Simulation summary

* Mg2FeTaN4 (P2/m): GGA-PBEsol (remark: not the ground state; doubtful) maximum site-projected spin moment 0.939 Bohr magnetons
* BNH₅Br (Cmc2₁, no. 36): PBEsol+D3 electron band mass 0.98 mₑ
* C₅H₅BrClN (Pca2₁, no. 29), at 2 GPa: r2SCAN+D3(BJ) electron band mass 2.66 mₑ
* antiperovskite SnBa₃O, uniaxially strained by +1.5% along [001]: MACE-MPA-0 (machine-learned potential) E_strained − E_unstrained 1.372 meV/atom, σ_uniaxial (tensile > 0) 0.861 GPa
* corundum-type Ti2O3 (R-3c): PBEsol+DMFT maximum long-time d-shell magnetic moment in the paramagnetic phase 0.165 Bohr magnetons, largest instantaneous d-shell moment m_inst 1.330 Bohr magnetons, quasi-particle mass in units of the bare band mass 1.363
* Mn2Fe2Ge2N (C2/m): GGA-PBEsol (remark: doubtful) formation energy from the elements -0.19 eV atom⁻¹
* Be8ZrTa3 (Fmmm): LAK average volume per atom 12.1 Å^3/atom
* B20 AlPt: GGA-PBEsol density of states within about 0.2 eV of the Fermi energy 0.207 states/eV per atom
* RuNbLiGe (F-43m, no. 216): GGA-PBEsol incompressibility 183 GPa
* octachloronaphthalene (P2₁/c, no. 14): HSE03+SOC theoretical direct band gap 2.850 eV
* ZrPt2S6 (C2/m), -1% uniaxial strain along [010]: HSE06+D3 theoretical direct band gap 1.960 eV, E_strained − E_unstrained 1.126 meV/atom, σ_uniaxial (tensile > 0) -1.724 GPa
* hexagonal lithium peroxide (P6₃/mmc, no. 194), uniaxially strained by -1.5% along [1-100]: AM05 directionally averaged hole effective mass (harmonic mean) 2.684 mₑ
* SnAlAg₆Mg₈ (I4/mmm, no. 139): HISS theoretical Eg 0.00 eV
* ordered Mg₀.₅Cd₀.₅S₀.₂₅Se₀.₇₅ (P3m1, no. 156): GGA-PBEsol (remark: doubtful) static dielectric constant 8.6
* CoRhScGe (F-43m, no. 216), at 15 GPa: LAK net magnetic moment μ 0.25 μB per atom
* Ni₆TiHf₄Mg (Imm2, no. 44), under biaxial strain of +1% in the (001) plane: vdW-DF2 theoretical Eg 0.00 eV